Computed values

formula	theory	remark	bond strength (BDE, 0 K) [eV]
unimolecular decomposition of WHF₄(g) to WHF₃(g) and F(g)	r²SCAN-D4//ωB97X-D3(BJ)	not checked against measurements	5.13